Computed values

A neutral V-on-Zr antisite (site 1 of 2) in Zr2Ti2VN5 in I4mm (50-atom cell, from the pure elements) was studied in r²SCAN, where its defect formation enthalpy ΔH_f equals -0.16 eV.

A neutral Ge-on-Ni antisite (site 2 of 4) in Ti5Ni5Ge6 in Pm, no. 6 (relative to the pure elements, supercell of 32 atoms) was studied in BEEF-vdW (remark: doubtful: it includes the strain energy of another functional's geometry), where its defect formation enthalpy ΔH_f equals 0.69 eV.

Within r²SCAN, a Ca-on-Sn substitution in cubic BaSnO3 in Pm-3m, no. 221 (1 out of 8) is found to have a maximum local spin moment of 0.130 μ_B.

A (110)-oriented surface of V2MnRu3 in P4/mmm, no. 123 (8.5 Å slab) was studied in PBEsol (remark: not the ground state), where its net magnetic moment μ equals 0.58 μ_B/atom.